Relaxed structures from a DFT study of these cases:
- C on O's site with added H near the interface of amorphous HfO2 on amorphous In3GaZn2O8
- C on O's site near the interface of amorphous HfO2 on amorphous In3GaZn2O8

They can include metastable forms and reference structures, such as a clean host or a free molecule. Learned potentials proposed many of the starting structures, and made any amorphous part.

A periodic cell (CGa10HHf40In30O159Zn20, charge +3), relaxed in r2SCAN:
261
Lattice="11 0 0 0 11 0 0 0 26.6804" pbc="T T T"
O 7.898 0.966 0.014
O 4.334 5.722 0.349
In 1.727 9.253 0.29
O 5.086 10.994 0.54
Ga 0.826 4.079 0.764
O 3.462 8.242 0.76
O 10.509 5.396 0.931
In 9.625 1.821 0.956
Zn 5.048 1.877 1.047
O 0.406 7.777 1.163
Zn 6.907 7.385 1.441
O 6.968 5.286 1.452
O 7.43 9.619 1.498
O 8.855 7.327 1.641
In 9.622 9.385 1.81
O 0.559 2.612 1.929
O 0.708 10.195 1.948
In 1.858 0.945 2.01
O 1.926 5.022 2.037
In 4.864 9.477 1.972
In 3.647 6.481 2.128
Zn 7.203 0.402 2.207
In 8.862 5.246 2.315
O 3.544 2.161 2.372
Ga 0.721 6.438 2.43
O 9.226 0.401 2.499
O 6.342 2.234 2.544
Zn 5.886 4.097 2.468
O 9.106 3.187 2.753
O 5.38 7.58 2.793
O 3.146 10.402 2.955
Zn 2.983 3.761 3.294
O 2.111 7.287 3.358
O 4.559 4.983 3.515
O 5.822 10.67 3.559
Zn 4.329 0.894 3.721
O 10.518 5.83 3.695
In 1.586 9.221 3.737
Zn 7.748 2.342 3.901
O 10.296 9.061 3.913
In 10.931 3.405 3.952
O 0.687 1.287 4.23
O 7.9 5.615 4.23
In 9.994 0.101 4.508
In 9.249 7.353 4.645
In 5.779 6.553 4.652
O 1.819 3.763 4.858
O 8.048 0.633 4.957
O 7.292 8.044 4.984
In 6.672 9.914 5.338
O 3.532 1.386 5.37
O 7.046 3.055 5.586
O 9.752 3.556 5.684
Ga 8.073 4.615 5.809
O 3.873 6.843 5.755
O 1.893 9.173 5.818
In 1.575 1.467 6.142
In 2.578 5.236 6.119
O 6.287 5.43 6.332
O 4.756 9.674 6.356
O 10.76 0.095 6.521
O 9.89 7.975 6.535
Zn 5.446 3.54 6.625
Ga 3.403 8.402 6.565
Ga 4.244 0.406 6.732
In 7.665 1.446 6.875
Zn 0.32 9.2 6.934
O 5.577 1.541 7.321
O 3.755 4.038 7.321
O 0.948 5.55 7.327
O 7.438 10.388 7.273
O 8.779 5.321 7.416
In 10.523 3.99 7.66
O 2.77 0.463 7.829
O 0.84 2.331 7.943
Ga 9.108 7.077 7.877
Zn 6.499 5.969 8.138
O 8.963 2.207 8.247
O 2.966 8.068 8.395
In 10.383 0.563 8.536
O 6.382 4.01 8.697
O 7.515 7.523 8.738
Zn 1.308 6.625 8.863
O 0.556 9.689 8.888
In 7.014 9.585 9.102
Zn 5.265 1.248 9.197
Zn 2.155 2.051 9.35
In 4.377 4.412 9.278
O 10.331 7.016 9.257
In 2.699 9.972 9.356
O 4.939 10.364 9.6
O 9.056 10.053 9.731
In 8.007 3.397 9.815
O 10.088 4.235 9.78
O 2.652 5.425 9.934
O 5.303 6.321 9.851
O 4.045 2.5 9.977
O 7.008 1.306 10.178
Ga 10.526 8.734 10.242
O 10.577 1.184 10.49
In 3.573 7.278 10.46
O 2.351 0.501 10.692
O 1.298 7.623 10.712
Ga 9.75 5.89 10.775
H 6.456 1.322 11.03
In 6.976 6.999 11.084
O 6.596 9.038 11.132
O 7.993 5.188 11.151
In 8.737 0.513 11.293
O 1.778 2.968 11.275
O 9.142 7.64 11.363
O 3.463 9.08 11.495
In 10.653 3.005 11.597
Ga 5.108 10.035 11.603
O 8.598 2.64 11.763
In 1.888 4.912 11.845
Zn 0.855 0.335 11.878
In 3.569 1.806 11.935
O 10.969 9.601 11.989
O 5.466 0.87 12.192
O 10.822 5.18 12.151
O 4.912 3.889 12.585
O 3.029 6.413 12.655
In 1.589 8.263 12.686
O 5.856 6.711 12.86
Zn 7.842 3.984 12.962
O 10.853 1.463 13.125
In 9.327 8.782 13.129
O 8.181 10.703 13.069
C 5.888 3.88 13.475
Ga 4.532 5.656 13.451
O 2.607 0.947 13.569
O 5.195 9.878 13.627
O 10.927 7.416 13.741
O 1.284 3.99 13.9
Zn 6.053 8.182 14.101
Hf 6.393 0.442 14.249
O 9.079 4.611 14.35
Hf 10.95 5.54 14.37
O 7.925 8.1 14.37
Zn 3.397 10.349 14.423
O 2.409 8.631 14.578
Zn 9.773 0.716 14.682
Hf 1.173 2.084 14.667
O 5.236 1.998 15.033
O 4.195 5.464 15.226
O 8.067 0.536 15.427
O 0.467 10.966 15.385
O 10.424 2.512 15.583
Zn 8.271 6.786 15.631
O 4.986 8.102 15.726
Hf 5.705 3.993 15.825
O 1.466 6.059 15.806
Hf 3.171 7.207 15.777
O 2.418 2.368 16.223
O 9.963 5.956 16.2
O 5.805 10.814 16.154
O 6.9 5.524 16.335
O 3.055 10.715 16.328
O 7.402 2.886 16.383
Hf 9.18 3.892 16.409
Hf 1.246 9.853 16.82
Hf 4.297 1.23 16.86
O 7.629 7.969 17.165
O 4.527 3.444 17.32
Hf 5.839 9.028 17.303
Hf 7.775 0.999 17.357
O 10.772 8.304 17.414
O 2.506 8.036 17.456
O 0.113 4.163 17.553
Hf 0.519 6.362 17.642
O 9.504 10.748 17.69
Hf 2.011 3.357 17.913
O 9.213 2.172 18.223
O 8.628 4.755 18.174
O 5.909 1.352 18.296
Hf 7.08 6.095 18.361
O 5.261 7.46 18.449
Hf 9.038 8.875 18.41
O 1.245 10.775 18.546
O 4.51 10.009 18.576
O 7.238 10.141 18.558
O 3.327 1.895 18.679
O 2.131 5.254 18.674
O 0.855 2.233 19.145
Hf 10.437 0.649 19.301
O 5.943 4.841 19.255
Hf 10.035 3.76 19.442
Hf 5.208 3.047 19.466
O 10.655 5.934 19.511
Hf 3.609 8.257 19.484
O 8.328 7.246 19.55
O 1.5 7.815 19.862
O 9.997 9.569 20.051
Hf 5.895 10.806 20.103
Hf 2.473 0.764 20.17
O 6.794 2.452 20.509
O 9.768 2.039 20.718
O 8.649 4.562 20.695
Hf 1.521 5.86 20.658
O 3.633 6.607 20.654
O 4.486 1.112 20.768
O 2.7 9.816 20.81
O 5.066 9.119 20.955
O 0.593 0.276 21.054
O 4.27 3.743 21.143
O 0.433 4.074 21.062
Hf 9.279 6.379 21.194
Hf 0.687 9.145 21.269
O 7.327 10.703 21.441
O 2.264 2.014 21.772
O 0.088 7.019 21.915
Hf 7.503 3.494 22.005
Hf 0.266 2.222 22.13
O 8.021 7.64 22.14
Hf 4.395 5.541 22.236
O 6.408 5.214 22.394
O 2.257 5.684 22.539
Hf 4.138 2.208 22.691
Hf 3.894 9.185 22.663
Hf 8.189 9.553 22.72
O 10.204 9.425 22.844
O 1.956 8.607 22.874
O 8.848 5.364 23.091
O 4.172 0.088 23.156
O 6.192 2.389 23.266
O 8.912 2.627 23.296
O 4.795 7.397 23.296
O 4.025 4.095 23.632
O 0.575 0.71 23.758
Hf 7.254 6.593 23.832
O 0.443 3.299 23.853
Hf 1.344 6.888 23.853
O 7.255 8.656 24.311
O 8.606 10.935 24.309
O 3.216 1.891 24.606
Hf 9.716 4.23 24.581
Hf 7.509 1.722 24.707
Hf 10.503 10.267 24.735
O 6.127 0.206 24.944
O 10.927 5.929 24.928
O 3.758 9.223 24.893
O 5.75 5.806 25.018
O 2.797 6.312 25.072
Hf 4.123 0.152 25.293
Hf 1.171 1.912 25.296
O 0.58 8.514 25.278
O 8.043 3.514 25.524
O 8.41 6.258 25.518
Hf 3.847 4.308 25.607
Hf 4.478 7.382 25.615
Hf 7.265 9.89 26.102
O 10.59 3.126 26.217
O 9.283 9.148 26.25
O 10.851 0.57 26.251
O 5.305 3.138 26.33
O 2.161 3.525 26.315
Zn 6.744 4.688 26.319
Hf 10.036 7.124 26.375
O 2.386 0.316 26.536
O 6.022 8.29 26.604

A periodic cell (CGa10HHf40In30O159Zn20, charge +3), relaxed in r2SCAN:
261
Lattice="11 0 0 0 11 0 0 0 26.6804" pbc="T T T"
O 4.321 5.793 0.334
In 1.718 9.299 0.287
O 5.098 0.011 0.507
O 3.473 8.303 0.731
Ga 0.822 4.124 0.755
O 10.475 5.413 0.871
In 9.621 1.859 0.983
Zn 5.093 1.885 1.097
O 0.405 7.808 1.124
O 6.999 5.328 1.43
Zn 6.904 7.42 1.433
O 7.4 9.685 1.493
O 8.852 7.371 1.583
In 9.613 9.409 1.808
O 0.583 2.644 1.909
O 0.698 10.241 1.912
In 1.872 0.985 2.037
O 1.938 5.089 1.972
In 4.864 9.535 1.991
In 3.667 6.532 2.144
In 8.885 5.269 2.328
Zn 7.227 0.414 2.366
O 3.586 2.172 2.418
Ga 0.743 6.492 2.412
O 9.236 0.415 2.485
O 6.436 2.273 2.527
Zn 5.956 4.119 2.471
O 9.148 3.204 2.755
O 5.393 7.632 2.761
O 3.135 10.436 2.938
Zn 3.043 3.82 3.268
O 2.12 7.366 3.306
O 4.618 5.029 3.457
O 10.517 5.913 3.644
O 5.783 10.713 3.577
In 1.547 9.275 3.713
Zn 4.259 0.888 3.839
O 10.282 9.085 3.887
Zn 7.781 2.435 3.976
In 0.018 3.394 3.969
O 0.724 1.261 4.236
O 7.909 5.595 4.235
In 9.966 0.123 4.509
In 5.807 6.566 4.653
In 9.259 7.365 4.651
O 1.878 3.945 4.764
O 7.312 8.083 4.847
O 8.026 0.67 4.94
In 6.668 9.92 5.33
O 3.526 1.312 5.516
O 9.827 3.637 5.629
O 3.868 6.89 5.63
O 7.092 3.064 5.688
O 1.905 9.326 5.763
Ga 8.119 4.627 5.855
In 1.579 1.09 6.207
In 2.645 5.256 6.178
O 6.348 5.486 6.349
O 4.791 9.667 6.353
O 9.953 7.87 6.536
Ga 3.396 8.434 6.498
O 10.71 10.978 6.487
Zn 5.526 3.539 6.809
Ga 4.29 0.362 6.911
In 7.659 1.389 6.966
Zn 0.37 9.101 6.958
O 7.527 10.308 7.204
O 5.599 1.523 7.413
O 3.854 4.176 7.435
O 8.847 5.236 7.476
O 1.094 5.476 7.497
In 10.66 3.922 7.625
O 0.919 2.184 7.91
Ga 9.198 6.981 7.912
O 2.789 0.249 7.957
O 9.151 2.268 8.056
Zn 6.444 5.991 8.162
O 2.887 8.009 8.222
In 10.378 0.52 8.502
O 7.59 7.491 8.738
O 6.387 4.023 8.758
O 0.555 9.707 8.844
Zn 1.577 6.639 8.998
In 7.072 9.586 9.069
Zn 2.244 1.816 9.305
O 10.461 6.966 9.253
Zn 5.467 1.23 9.408
In 4.361 4.411 9.444
In 2.698 9.663 9.514
O 5.034 10.277 9.576
O 7.337 1.171 9.666
In 8.104 3.323 9.68
O 9.092 9.951 9.726
O 10.189 4.171 9.754
O 4.063 2.409 9.884
O 5.362 6.332 9.876
Ga 10.565 8.721 10.201
O 2.761 5.535 10.318
O 10.544 1.107 10.462
Ga 9.934 5.828 10.726
O 1.358 7.917 10.658
O 2.457 0.317 10.835
In 7.116 6.964 10.95
O 8.134 5.176 11.062
In 8.603 0.525 11.162
O 1.771 2.844 11.22
O 6.702 8.971 11.197
In 3.939 6.978 11.282
O 9.225 7.553 11.329
In 10.722 2.951 11.495
Ga 5.166 9.98 11.506
O 3.599 8.956 11.585
Zn 0.798 0.27 11.748
O 8.654 2.623 11.687
In 3.647 1.839 11.888
O 10.871 9.599 12.035
O 5.457 0.722 12.161
In 2.112 4.667 12.175
O 10.965 5.166 12.166
O 4.097 3.909 12.382
O 5.56 6.469 12.722
In 1.415 8.232 12.712
Zn 8.12 4.184 12.769
In 9.222 8.721 13.038
O 8.241 10.697 13.025
O 10.971 1.394 13.122
O 2.676 6.49 13.249
Ga 5.014 4.894 13.6
O 5.264 9.73 13.627
C 6.529 3.527 13.679
O 2.978 1.189 13.885
O 6.496 2.297 13.861
O 10.767 7.439 13.852
O 1.229 3.872 14.021
Zn 5.898 7.915 13.989
Hf 6.539 0.249 14.078
O 7.771 8.028 14.257
O 9.16 4.675 14.364
Hf 10.985 5.532 14.359
Zn 3.527 10.152 14.412
Zn 9.716 0.611 14.515
H 3.586 1.692 14.48
O 2.206 8.728 14.617
Hf 0.998 2.026 14.802
O 4.32 5.291 15.307
O 8.091 0.366 15.436
Hf 3.065 6.996 15.409
O 0.394 10.947 15.392
Zn 8.41 6.825 15.509
O 10.237 2.479 15.595
O 4.852 7.992 15.663
O 4.681 2.338 15.838
O 1.456 5.854 15.872
O 5.774 10.839 16.117
Hf 5.691 3.986 16.245
O 7.114 5.462 16.206
O 9.984 5.972 16.268
O 3.03 10.559 16.26
O 2.175 2.243 16.425
O 7.384 2.812 16.427
Hf 9.104 3.956 16.407
Hf 1.219 9.737 16.712
Hf 4.165 0.932 17.084
O 7.557 7.872 17.104
Hf 5.757 8.967 17.165
Hf 7.745 0.938 17.318
O 2.392 7.848 17.281
O 10.703 8.309 17.396
O 10.939 4.098 17.645
Hf 0.575 6.441 17.66
O 9.428 10.693 17.72
Hf 1.773 3.329 17.991
O 5.55 4.453 18.216
O 8.447 4.682 18.247
Hf 7.01 6.113 18.206
O 9.161 2.08 18.307
O 5.91 1.31 18.388
O 5.256 7.42 18.425
Hf 8.972 8.828 18.392
O 4.427 9.998 18.456
O 7.148 10.027 18.49
O 1.251 10.725 18.475
O 3.402 2.113 18.698
O 2.08 5.211 18.711
O 0.855 2.11 19.23
Hf 10.4 0.58 19.302
Hf 3.538 8.195 19.427
Hf 9.873 3.709 19.49
O 10.593 5.965 19.497
O 8.193 7.194 19.496
Hf 5.227 2.944 19.623
O 1.471 7.785 19.783
O 9.95 9.493 20.04
Hf 5.87 10.684 20.049
Hf 2.442 0.771 20.135
O 6.887 2.746 20.533
O 3.605 6.595 20.642
O 4.537 1.122 20.723
O 8.616 4.621 20.745
Hf 1.451 5.824 20.655
O 2.692 9.806 20.739
O 9.761 1.978 20.754
O 5.018 9.06 20.879
O 0.605 0.229 21.04
O 0.392 4.048 21.016
O 4.324 3.823 21.163
Hf 9.238 6.442 21.155
Hf 0.674 9.125 21.243
O 7.32 10.733 21.343
O 2.28 2.013 21.729
O 0.06 7.042 21.891
Hf 0.261 2.208 22.135
O 8.016 7.709 22.115
Hf 7.496 3.668 22.167
Hf 4.322 5.617 22.325
O 6.349 5.354 22.363
O 2.193 5.693 22.533
Hf 3.87 9.219 22.637
Hf 4.134 2.227 22.719
Hf 8.2 9.627 22.68
O 1.947 8.624 22.829
O 10.21 9.455 22.816
O 4.189 0.114 23.116
O 8.772 5.387 23.095
O 6.18 2.449 23.258
O 8.935 2.677 23.311
O 4.779 7.47 23.279
O 3.992 4.108 23.65
O 0.582 0.739 23.739
O 0.45 3.324 23.829
Hf 7.218 6.701 23.841
Hf 1.314 6.931 23.861
O 8.621 0.003 24.242
O 7.248 8.756 24.258
O 3.211 1.892 24.579
Hf 9.732 4.254 24.589
Hf 7.524 1.752 24.716
Hf 10.492 10.3 24.728
O 6.124 0.262 24.918
O 10.893 5.97 24.899
O 3.724 9.265 24.861
O 5.713 5.845 24.984
O 2.794 6.354 25.026
O 0.578 8.555 25.25
Hf 4.121 0.175 25.297
Hf 1.167 1.932 25.302
O 8.008 3.59 25.473
O 8.369 6.359 25.492
Hf 3.848 4.354 25.637
Hf 4.455 7.442 25.64
Hf 7.251 9.956 26.113
O 10.851 0.595 26.23
O 10.575 3.139 26.198
O 9.265 9.208 26.223
O 2.147 3.559 26.286
Zn 6.73 4.75 26.308
O 5.279 3.177 26.367
Hf 10.004 7.167 26.375
O 2.389 0.367 26.526
O 6.057 8.306 26.539
O 7.933 1.016 26.637

A periodic cell (CGa10HHf40In30O159Zn20, charge +3), relaxed in r2SCAN:
261
Lattice="11 0 0 0 11 0 0 0 26.6804" pbc="T T T"
O 7.915 0.955 0.017
In 1.732 9.255 0.294
O 4.341 5.722 0.357
O 5.066 0.006 0.55
Ga 0.847 4.08 0.769
O 3.476 8.249 0.763
O 10.528 5.399 0.934
In 9.638 1.829 0.965
Zn 5.038 1.89 1.06
O 0.419 7.783 1.161
Zn 6.918 7.402 1.444
O 6.976 5.304 1.459
O 7.433 9.623 1.493
O 8.87 7.342 1.625
In 9.631 9.402 1.815
O 0.566 2.619 1.936
O 0.717 10.206 1.949
In 1.866 0.956 2.026
O 1.94 5.026 2.05
In 4.86 9.498 1.987
In 3.658 6.489 2.136
Zn 7.208 0.415 2.193
In 8.876 5.271 2.32
O 3.547 2.179 2.396
Ga 0.737 6.45 2.434
O 9.228 0.416 2.509
O 6.359 2.255 2.528
Zn 5.9 4.118 2.488
O 9.12 3.21 2.759
O 5.389 7.602 2.796
O 3.147 10.417 2.978
Zn 2.995 3.778 3.334
O 2.125 7.308 3.358
O 4.571 5.006 3.531
O 5.83 10.695 3.561
Zn 4.33 0.907 3.747
O 10.532 5.859 3.701
In 1.583 9.235 3.754
Zn 7.758 2.353 3.895
O 10.3 9.095 3.916
In 10.936 3.44 3.967
O 0.688 1.317 4.244
O 7.917 5.673 4.218
In 9.997 0.131 4.538
In 5.785 6.604 4.664
In 9.266 7.389 4.67
O 1.823 3.792 4.897
O 8.057 0.679 4.979
O 7.305 8.093 5.005
O 3.552 1.432 5.39
In 6.675 9.966 5.353
O 7.061 3.097 5.567
O 9.765 3.628 5.698
Ga 8.093 4.663 5.791
O 3.873 6.883 5.802
O 1.899 9.217 5.833
In 1.583 1.541 6.15
In 2.587 5.258 6.185
O 6.31 5.463 6.309
O 4.761 9.726 6.401
O 9.972 8.055 6.524
O 10.756 0.185 6.568
Zn 5.456 3.581 6.572
Ga 3.405 8.455 6.591
Ga 4.247 0.467 6.778
In 7.668 1.52 6.906
Zn 0.348 9.323 6.976
O 3.789 4.036 7.327
O 7.437 10.459 7.268
O 5.579 1.598 7.359
O 8.812 5.456 7.369
O 0.98 5.587 7.424
In 10.48 4.069 7.715
O 2.73 0.511 7.815
O 0.824 2.419 7.949
Ga 9.201 7.181 7.882
Zn 6.633 6.044 8.086
O 8.988 2.323 8.234
O 2.935 8.153 8.44
In 10.383 0.714 8.591
O 6.505 4.056 8.649
O 7.614 7.649 8.711
Zn 1.399 6.748 8.882
O 0.514 9.769 8.962
In 6.981 9.676 9.085
Zn 5.348 1.354 9.266
Zn 2.123 2.215 9.334
In 4.545 4.41 9.263
O 10.423 7.157 9.303
In 2.665 10.083 9.379
O 4.888 10.461 9.616
O 5.433 6.432 9.666
O 8.983 10.208 9.742
O 10.023 4.338 9.829
In 8 3.39 9.931
O 2.911 5.463 9.913
O 3.974 2.518 9.972
O 7.033 1.4 10.2
Ga 10.278 8.894 10.194
In 3.763 7.362 10.444
O 10.444 1.351 10.572
O 2.197 0.622 10.683
Ga 9.726 5.971 10.784
O 1.534 7.268 10.924
In 6.921 7.074 11.09
O 6.534 9.104 11.1
O 7.98 5.314 11.233
O 1.695 3.18 11.282
O 9.065 7.735 11.299
In 8.606 0.654 11.357
O 3.358 9.173 11.441
H 6.032 1.317 11.459
O 5.809 3.703 11.469
Ga 5.03 10.065 11.567
In 1.792 5.213 11.654
Zn 0.686 0.319 11.805
In 3.352 1.914 11.918
In 10.649 3.079 11.922
O 10.935 9.532 11.908
O 8.562 2.774 11.989
O 5.395 0.953 12.169
O 10.754 5.299 12.215
O 5.154 6.916 12.437
C 5.777 4.148 12.587
In 1.498 8.281 12.744
Zn 7.871 4.311 13.02
In 9.2 8.75 13.134
O 8.093 10.646 13.073
O 10.795 1.318 13.207
Ga 4.273 5.426 13.233
O 2.538 6.307 13.383
O 2.613 1.006 13.606
O 5.147 9.915 13.565
O 0.952 3.797 13.933
O 10.797 7.523 13.86
Zn 5.81 8.064 13.927
O 7.675 7.651 13.971
Hf 6.387 0.388 14.311
O 9.105 4.646 14.424
Hf 10.995 5.58 14.415
Zn 3.361 10.375 14.418
O 2.328 8.71 14.624
Zn 9.741 0.608 14.787
Hf 1.105 1.973 14.777
O 5.25 2.006 14.982
O 4.414 5.364 15.087
O 0.466 10.891 15.428
O 8.04 0.286 15.494
Zn 8.25 6.728 15.535
Hf 3.125 7.042 15.524
O 4.913 8.032 15.647
O 10.324 2.351 15.708
Hf 5.739 3.904 15.797
O 1.49 5.862 15.893
O 5.709 10.768 16.119
O 2.459 2.443 16.222
O 9.984 5.969 16.247
O 7.452 2.765 16.311
O 6.982 5.393 16.334
O 3.04 10.763 16.328
Hf 9.187 3.877 16.435
Hf 1.309 9.74 16.796
Hf 4.296 1.233 16.856
O 7.634 7.933 17.04
Hf 5.804 8.938 17.226
O 4.721 3.416 17.329
O 2.48 7.88 17.306
Hf 7.794 0.947 17.396
O 10.776 8.285 17.412
O 0.074 4.101 17.591
Hf 0.578 6.388 17.689
O 9.491 10.701 17.715
Hf 1.94 3.326 17.942
O 8.595 4.652 18.214
O 5.92 1.281 18.304
O 9.181 2.093 18.32
Hf 7.07 6.027 18.34
O 5.278 7.387 18.397
Hf 9.019 8.819 18.369
O 4.486 9.908 18.53
O 7.204 10.047 18.498
O 1.263 10.684 18.535
O 3.347 1.905 18.659
O 2.147 5.178 18.718
O 0.855 2.138 19.149
Hf 10.445 0.571 19.32
O 5.958 4.828 19.323
Hf 3.612 8.166 19.447
Hf 5.249 3.008 19.495
Hf 10.015 3.692 19.478
O 10.653 5.881 19.514
O 8.31 7.194 19.5
O 1.501 7.736 19.774
O 9.994 9.484 20.031
Hf 2.49 0.698 20.125
Hf 5.877 10.698 20.058
O 6.83 2.447 20.524
O 4.508 1.046 20.731
O 8.675 4.527 20.737
Hf 1.518 5.793 20.674
O 3.628 6.552 20.656
O 9.802 1.967 20.764
O 2.711 9.737 20.768
O 5.06 9.027 20.919
O 0.624 0.197 21.049
O 0.47 4.009 21.05
O 4.293 3.692 21.162
Hf 9.275 6.364 21.177
Hf 0.697 9.082 21.234
O 7.331 10.642 21.374
O 2.293 1.945 21.736
O 0.095 6.988 21.893
Hf 7.498 3.486 22.039
Hf 0.311 2.162 22.135
O 8.021 7.627 22.119
Hf 4.399 5.503 22.249
O 6.411 5.202 22.413
O 2.256 5.649 22.554
Hf 3.896 9.143 22.641
Hf 4.15 2.158 22.688
Hf 8.202 9.542 22.696
O 1.958 8.57 22.85
O 10.216 9.406 22.826
O 4.2 0.042 23.139
O 8.857 5.365 23.1
O 6.191 2.36 23.276
O 8.896 2.62 23.323
O 4.792 7.372 23.291
O 4.028 4.057 23.64
O 0.6 0.684 23.756
O 0.446 3.267 23.846
Hf 7.264 6.588 23.836
Hf 1.354 6.868 23.863
O 7.271 8.649 24.291
O 8.61 10.928 24.291
O 3.217 1.843 24.586
Hf 9.726 4.211 24.582
Hf 7.511 1.715 24.729
Hf 10.508 10.252 24.723
O 10.933 5.913 24.929
O 3.744 9.199 24.885
O 6.132 0.188 24.956
O 5.756 5.796 25.022
O 2.805 6.296 25.078
Hf 4.127 0.122 25.293
Hf 1.18 1.894 25.304
O 0.591 8.503 25.271
O 8.056 3.51 25.546
O 8.414 6.264 25.523
Hf 3.865 4.303 25.614
Hf 4.484 7.375 25.624
Hf 7.285 9.876 26.093
O 10.847 0.563 26.238
O 10.61 3.124 26.221
O 9.296 9.148 26.243
O 5.319 3.128 26.322
O 2.181 3.506 26.318
Zn 6.758 4.691 26.331
Hf 10.046 7.121 26.378
O 2.387 0.312 26.537
O 6.038 8.285 26.584
